Computed values

forsterite (Mg2SiO4) (space group Pnma), (100) surface / r²SCAN / valence band maximum below the vacuum level 5.84 eV
Nb3CaO6 (space group Immm, No. 71), (101) surface plane / r²SCAN / valence band maximum below the vacuum level 3.22 eV
TlRb3I4 (space group R-3m, No. 166), (01-18) surface plane / r2SCAN+rVV10 / valence band maximum below the vacuum level 5.49 eV
Ag3CuTeS (space group I41md), (100) surface / r2SCAN+rVV10 / valence band maximum below the vacuum level 5.28 eV
CdTe (space group Pnma, No. 62), (010) surface plane / r2SCAN+rVV10 / valence band maximum below the vacuum level 5.57 eV [measured: CdTe (phase not stated): ionisation energy = 5.78 eV (p-type, quoted as hole affinity)]
Al2SiO5 (space group C2/m, No. 12), (11-2) surface plane / r²SCAN / valence band maximum below the vacuum level 7.80 eV
K3SbTe3Se (space group R3m, No. 160), (11-20) surface plane / r2SCAN+rVV10 / valence band maximum below the vacuum level 3.87 eV
ZnInSbTe (space group R3m), (11-20) surface / r2SCAN+rVV10 / valence band maximum below the vacuum level 5.02 eV
CdHf2O5 (space group Cmcm), (110) surface / r²SCAN / valence band maximum below the vacuum level 6.37 eV
Li6Tc3N6HF2 (space group P63/mcm), (0001) surface / r²SCAN / valence band maximum below the vacuum level 6.24 eV
MgCs2Ge4 (space group Cmcm, No. 63), (110) surface plane / r²SCAN / valence band maximum below the vacuum level 2.53 eV
Rb3Na2SiP3 (space group P21/c), (001) surface / r²SCAN / valence band maximum below the vacuum level 1.62 eV
Cs2IF (space group R-3m, No. 166), (10-14) surface plane / r²SCAN / valence band maximum below the vacuum level 5.02 eV
GaGe2Te (space group P-3m1), (0001) surface / r²SCAN / valence band maximum below the vacuum level 4.97 eV
Li4C3 (space group C2/m, No. 12), (110) surface plane / r²SCAN / valence band maximum below the vacuum level 2.29 eV
Mn2CrO6 (space group P42/mnm), (110) surface / r²SCAN / valence band maximum below the vacuum level 6.76 eV
wolframite-type VInO4, (010) surface plane / PBEsol / valence band maximum below the vacuum level 6.91 eV
Fe4AgF14 (space group P21/m, No. 11), (100) surface plane / r2SCAN+U / valence band maximum below the vacuum level 8.26 eV
ReZnCl6 (space group P-31c, No. 163), (0001) surface plane / r2SCAN+rVV10 / valence band maximum below the vacuum level 6.93 eV
UBi2O6 (space group P21/c, No. 14), (21-1) surface plane / r²SCAN / valence band maximum below the vacuum level 6.46 eV
NaCs3Ge2Si2 (space group Pnma, No. 62), (001) surface plane / r²SCAN / valence band maximum below the vacuum level 2.16 eV
Fe2MnNi3O8 (space group Imma, No. 74), (110) surface plane / r2SCAN+U / valence band maximum below the vacuum level 5.72 eV
SnMn4Te2 (space group I4/mmm, No. 139), (001) surface plane / r2SCAN+rVV10 / valence band maximum below the vacuum level 5.03 eV
ordered MgTe0.25Se0.75 (space group R3m, No. 160), (11-20) surface plane / r2SCAN+rVV10 / valence band maximum below the vacuum level 5.91 eV
HgLiNaGe (space group P-1, No. 2), (100) surface plane / r2SCAN+rVV10 / valence band maximum below the vacuum level 3.25 eV
ordered Cd0.5Zn0.5S (space group Pna21, No. 33), (120) surface plane / r²SCAN / valence band maximum below the vacuum level 6.19 eV
Ru2Fe2Li2O9 (space group Pbcn, No. 60), (100) surface plane / r²SCAN / valence band maximum below the vacuum level 5.52 eV
Sb2Te3 (space group P-3m1), (0001) surface / r2SCAN+rVV10 / valence band maximum below the vacuum level 5.12 eV
SnCa2S4 (space group Cmmm, No. 65), (201) surface plane / r2SCAN+rVV10 / valence band maximum below the vacuum level 5.55 eV
ScMgCCl (space group P63mc), (10-10) surface / r²SCAN / valence band maximum below the vacuum level 4.06 eV
Si3BC3S (space group P-3m1, No. 164), (0001) surface plane / r2SCAN+rVV10 / valence band maximum below the vacuum level 5.62 eV
BiOF (space group Pbcm, No. 57), (100) surface plane / r²SCAN / valence band maximum below the vacuum level 7.01 eV